RPBE ΔSCF on r2SCAN+rVV10 geometries gives a surface Ru atom (bonded to 9 Ru, and to I of the adsorbate; level with the adsorbate-free surface's top heavy atom) beside intact adsorbed HI on Ru(0001) (clean surface) (0.99 nm⁻² coverage) (remark: its lab check passed, but had no case like this; at best metastable, as a reacted form is lower) a Ru 3d5/2 BE (vs. EF, one-point calibration to experiment) of 279.71 eV and a Ru 3d5/2 binding energy shift relative to the substrate peak of -0.29 eV.
PBEsol ΔSCF on r2SCAN+rVV10 geometries gives a surface Ru atom (bonded to H, 6 Al and 4 Ru, and to C and B of the adsorbate; 0.1 Å above the adsorbate-free surface's top heavy atom; one of 2 alike) beside intact adsorbed BMe3 on bare RuAl(110) (coverage 1.00 per nm²) (remark: its lab check passed, but had no case like this; its calibration, in a metal, may not carry over) a Ru 3d5/2 BE (vs. EF, one-point calibration to experiment) of 278.87 eV.